ZnSc2SiO6 (P2_1/c, #14)
functional: LDA
remark: doubtful
harmonic mean of the directional hole effective masses: 2.328 m₀

W3MoTe8 (Imm2, #44), -1.5% uniaxial deformation along [001]
functional: r2SCAN
harmonic mean of the directional hole effective masses: 0.536 m₀

ScInN2 (P2/m)
functional: LDA
harmonic mean of the directional hole effective masses: 0.597 m₀

SnSiSe4 (C2, #5), under biaxial strain of -3% in the (010) plane
functional: PBE
remark: doubtful
harmonic mean of the directional hole effective masses: 0.993 m₀

Al6N5P (Cm)
functional: PBE
remark: doubtful
harmonic mean of the directional hole effective masses: 0.406 m₀

Ga3PAsSb (Imm2, #44)
functional: r2SCAN
harmonic mean of the directional hole effective masses: 0.124 m₀

Ga3InSe2S2 (P3m1, #156)
functional: LDA
harmonic mean of the directional hole effective masses: 0.194 m₀

Ge3Si3N8 (R-3m, #166), under biaxial strain of +0.5% in the (0001) plane
functional: PBE
harmonic mean of the directional hole effective masses: 0.840 m₀
strain energy E_s: 0.732 meV per atom
mean biaxial stress (tension positive): 3.209 GPa

TaLi7Se6 (R3, #146)
functional: LDA
harmonic mean of the directional hole effective masses: 0.330 m₀

β-gallium selenide, [1-100]–[0001] shear strain: +1.12%
functional: PBE+D3(BJ)
harmonic mean of the directional hole effective masses: 0.216 m₀
strain energy E_s: 0.091 meV per atom
shear stress σ_s: 0.111 GPa
measured: unstrained GaSe (hexagonal, P63/mmc): hole mass = 0.8 m_e (in the basal plane)

Pb2TiSnO6 (I4/m), +1% biaxial strain in the (110) plane, other dimensions held
functional: LDA
remark: doubtful
harmonic mean of the directional hole effective masses: 0.592 m₀

B5P3As2 (R3m), +3% biaxial strain in the (0001) plane
functional: PBEsol
harmonic mean of the directional hole effective masses: 0.311 m₀
strain energy E_s: 26.76 meV per atom
mean biaxial stress (tension positive): 10.98 GPa

α-PbF2 (Pnma)
functional: PBEsol
harmonic mean of the directional hole effective masses: 1.735 m₀

Al2YScO6 (R32, #155)
functional: PBE
harmonic mean of the directional hole effective masses: 0.942 m₀

NiNa2F6 (Fm-3m, #225)
functional: PBE
remark: doubtful
harmonic mean of the directional hole effective masses: 5.119 m₀

ZnCd2CaO4 (Amm2, #38)
functional: PBEsol
harmonic mean of the directional hole effective masses: 0.413 m₀